Computed values

At the ωB97X-D3(BJ) level, the protonolysis reaction RhCl(CO)2(g) + CH3CH2OH(g) → Rh(CH3CH2O)(CO)2(g) + HCl(g) shows a length of the reacting Rh–Cl bond in the first reactant of 2.24 Å, a Mayer bond order (MBO) of the reactive Rh–Cl bond in the first reactant of 0.84, a Hirshfeld charge of Rh in the first reactant of 0.27 e, a R_H–O (reacting bond in reactant 2) of 0.96 Å and a MBO of the reacting H–O bond in reactant 2 of 0.98.
According to ωB97X-D3(BJ), the reactant complex of the gas-phase ligand exchange RhCl3 + Si(CH3)3(N(CH3)2) → Rh(N(CH3)2)Cl2 + SiCl(CH3)3 (spin singlet) has a length of the Rh–Cl bond that is cleaved in the reaction of 2.31 Å, a rhodium-chlorine bond order from Mayer analysis for the bond that the reaction breaks of 0.87, a length of the Si–N bond that is cleaved in the reaction of 1.83 Å, a silicon-nitrogen bond order from Mayer analysis for the bond that the reaction breaks of 0.77, a r_Rh–N (bond formed during the reaction) of 2.01 Å and a Mayer bond order of the Rh–N bond formed in the reaction of 0.71.